Ga vacancy (V_Ga) near the heterojunction of pseudomorphic Al$_{0.5}$Ga$_{0.5}$N with GaN(0001), 6.0 Å into Al$_{0.5}$Ga$_{0.5}$N from interface 2, N-face GaN (000$\bar{1}$) / Al$_{0.5}$Ga$_{0.5}$N, 4-fold N coordination | HSE06 hybrid DFT (remark: one site in one model; the defect moves or rebonds away from this site; includes a wider rearrangement of the stack; not converged with the cell's size; this method missed its lab check) | effective correlation energy U (charge +3): 1.01 eV
amorphous SiO$_2$ on single-layer MoS$_2$, O atom (bonded to 1 Si at 1.54 Å; 0.0 Å from the defect's centre; 0.7 Å into the amorphous SiO2 from the interface) at an O dangling bond (backed by one Si) (charge -1; 0.7 Å into the amorphous SiO2 from the interface) in a stack | HSE06 ΔSCF on HSE06+D3(BJ) geometries (remark: atoms' shifts narrowly missed their lab check; one small model of the interface) | core-level O 1s binding-energy shift (relative to the same atom without the defect): -4.83 eV
Ag (space group Fm-3m), Sb on Ag's site | DFT (PBEsol) (remark: this method missed its lab check) | relaxation volume: 7.9 Å³ | slope of the formation energy with tensile biaxial strain in the (111) plane: -66 meV/% | slope of the formation energy with tensile strain under uniaxial stress along [100]: -9 meV/%
Pca2_1 ZrO$_2$ (101) slab in vacuum (8 cation layers), polarization along c, 1 Cl⁻ adsorbed on the positive surface and 1 H⁺ on the negative surface per 37 Å² cell | r²SCAN+rVV10 (remark: not checked against measurements) | mean bond length of O bound to 2 cations (at the polarization's negative face): 1.98 Å | mean Bader charge of O bound to 2 cations (at the polarization's negative face): -1.25 e | mean bond length of O bound to 3 cations (at the polarization's negative face): 2.16 Å | mean Bader charge of O bound to 3 cations (at the polarization's negative face): -1.32 e | mean bond length of OH bound to 2 cations (at the polarization's negative face): 2.24 Å | mean Bader charge of OH bound to 2 cations (at the polarization's negative face): -0.72 e
amorphous SiO$_2$ with 4.1 OH groups/nm², I atom (in a molecule with no bond to the surface; bonded to C; accepting 2 H bonds from O) of intact adsorbed EtI, surface coverage 0.69 nm⁻² | PBEsol ΔSCF on r²SCAN+rVV10 geometries (remark: its lab check passed, but had no case like this; one small patch, and a learned potential made the glass; the surface is metastable, as it has a lower form) | core-level I 3d5/2 binding energy (from the vacuum level of the adsorbate-free surface, calibrated to one measured line): 626.15 eV
Co (space group Fm-3m), free-standing 0.4 nm thick (111) film, 2 atomic layers, 300 K, current along [1-21] | r²SCAN on rescaled PBEsol geometries (remark: not checked against measurements) | ballistic conductance per width (Fermi level shifted by -0.2 eV): 5.68 G₀/nm | ballistic conductance per width (Fermi level shifted by -0.1 eV): 5.55 G₀/nm | ballistic conductance per width (Fermi level shifted by +0.1 eV): 5.15 G₀/nm | ballistic conductance per width (Fermi level shifted by +0.2 eV): 5.26 G₀/nm
initially bare amorphous HfO2, after replacing 2.5 O per nm² by 2 Cl each, removal of one surface atom as HfCl4(g), 1.20 nm² cell | r²SCAN+rVV10 (remark: not checked against measurements; a rebuilt layer, which a real surface needn't reach; an upper bound; one patch of a glass that a learned potential made) | removal energy (at the easiest site found, with any ligands taken from the surface): 5.76 eV
fully strained Al$_{0.25}$Ga$_{0.75}$N epilayer on GaN(0001), Al atom (bonded to 4 N at 1.90 to 1.91 Å; 3.4 Å from the defect's centre; 1.0 Å into the Al0.25Ga0.75N from the interface at the N face (000-1) of GaN) at interstitial H (charge +1; 0.2 Å into the GaN from the interface at the N face (000-1) of GaN) in a stack | HSE06 ΔSCF (remark: atoms' shifts narrowly missed their lab check; one small model of the interface; the alloy is an ordered stand-in; the frozen core made Al's shifts 12% off in test molecules) | core-level Al 2p binding-energy shift (relative to the mean line inside the Al0.25Ga0.75N without the defect): 0.37 eV
the gas-phase ion-pair formation e⁻ + P(SH) → P⁺ + SH⁻ + e⁻ | PBE0-D3(BJ)//ωB97X-D3(BJ) (remark: not checked against measurements; a ground state's spin is unsure) | thermochemical threshold energy at 0 K: 11.19 eV
gaseous GeMe(NH2)3, name: triamino(methyl)germane | ωB97M-V without VV10//ωB97X-D3(BJ) (remark: not checked against measurements) | mean static electronic polarizability: 10.5 Å³
aqueous cleavage of the Si-O bond of Si(CH3)3-OSi(OH)3 (a cluster model of a silylated oxide or low-k film) by water (helped by HF), direct reaction in 1 M etchant without forming an adduct, 3 extra explicit solvent waters | r²SCAN-D4/SMD//B3LYP-D4 (remark: this method missed its lab check) | Gibbs energy barrier at 25 °C (largest rise from the reactants or any minimum reached first): 103.3 kJ/mol | log10 of the Eyring rate per bond in s⁻¹ (25 °C, 1 mol/L of etchant): -5.3
SiHOC(CF$_3$)(CHC(CF$_3$)(O))(ads) on Ir(111) | rev-vdW-DF2 | shortest bond from adsorbate O to surface Ir: 2.00 Å | shortest bond from adsorbate C to surface Ir: 2.13 Å | shortest bond from adsorbate Si to surface Ir: 2.35 Å | longest O-C bond length within the adsorbate: 1.42 Å | longest C-C bond length within the adsorbate: 1.56 Å | O-Si bond length within the adsorbate: 1.68 Å
the reaction TiCl4(g) + 8 SiHCl3(g) → TiSi2(s) + 4 SiCl4(g) + 2 SiCl2(g) + 8 HCl(g) | r²SCAN+rVV10//rev-vdW-DF2 (remark: this method missed its lab check, putting depositions too far uphill) | electronic reaction energy: 10.18 eV | reaction free energy with each gas at 1 bar (200 °C): 7.03 eV | reaction free energy with each gas at 1 bar (300 °C): 6.42 eV | reaction free energy with each gas at 1 bar (400 °C): 5.81 eV
aqueous half-reaction [SeO2(OH)2] + 2 H⁺ + 2 e⁻ ⇌ [SeO(OH)2] + H2O | ωB97M-V/SMD//B3LYP-D4 with no outer waters (remark: this method missed its lab check; the method's mean absolute error on like measurements is 0.49 V) | standard reduction potential vs SHE: 1.24 V
the reaction Ru(dmpd)2(g) + 28 N2O(g) → Ru(s) + 14 CO2(g) + 11 H2(g) + 28 N2(g), dmpd: 2,4-dimethylpentadienyl | optB88-vdW//rev-vdW-DF2 (remark: this method missed its lab check, putting depositions too far uphill) | electronic reaction energy: -64.67 eV | reaction free energy with each gas at 1 bar (200 °C): -83.84 eV | reaction free energy with each gas at 1 bar (300 °C): -87.16 eV | reaction free energy with each gas at 1 bar (400 °C): -90.56 eV
atomic Br adsorbed on Si-terminated tetragonal WSi2(112) | detailed balance with unit sticking on rev-vdW-DF2 (remark: this method missed its lab check on binding energies) | log10 of the desorption rate constant in s⁻¹ (200 °C): -20.7 | log10 of the desorption rate constant in s⁻¹ (300 °C): -14.7 | log10 of the desorption rate constant in s⁻¹ (400 °C): -10.4